Q: What does r2SCAN+D4 give for ScAsO3 (R3c)?
A: The E_form is -2.37 eV atom⁻¹.

Task: estimate the r2SCAN result for Cr3F8 (Immm).
Answer: E_form -2.95 eV atom⁻¹

Task: estimate the r2SCAN+U result for rhombohedral Cr3In4MnO14 (R-3, no. 148).
Answer: E_form -1.92 eV atom⁻¹

Q: What does rev-vdW-DF2 give for orthorhombic GaLiSe2 (Pmc21, no. 26)?
A: The E_form is -0.89 eV atom⁻¹.